slab model of the tetragonal Hf0.5Zr0.5O2 (100) surface (P42/nmc, free-standing, 8 cation layers), indexed on a 3.6 × 3.6 × 5.2 Å cell, Hf and Zr in alternate planes, with 1 × (3 O replaced by 2 N) on each face per 37 Å² cell; r2SCAN+rVV10 (remark: not checked against measurements; it may have no barrier to the lower form; only metastable); average bond length d_avg in cation layer 1 counted from the side where the vacuum level is higher 2.057 Å; average bond length d_avg in cation layer 2 counted from the side where the vacuum level is higher 2.127 Å; average bond length d_avg in cation layer 3 counted from the side where the vacuum level is higher 2.183 Å; average bond length d_avg in cation layer 4 counted from the side where the vacuum level is higher 2.136 Å; average bond length d_avg in cation layer 5 counted from the side where the vacuum level is higher 2.143 Å; average bond length d_avg in cation layer 6 counted from the side where the vacuum level is higher 2.167 Å
a free-standing (001) film of 10 cation layers cut from rutile (P42/mnm) TiO2, 2×2 cell, with 4 HF taken up on each face per 84 Å² cell; r2SCAN+rVV10 (remark: not checked against measurements); average bond length in cation layer 1 from the surface (averaged over both surfaces) 1.854 Å; average bond length in cation layer 2 from the surface (averaged over both surfaces) 1.932 Å; average bond length in cation layer 3 from the surface (averaged over both surfaces) 1.938 Å; average bond length in cation layer 4 from the surface (averaged over both surfaces) 1.946 Å; average bond length in cation layer 5 from the surface (averaged over both surfaces) 1.948 Å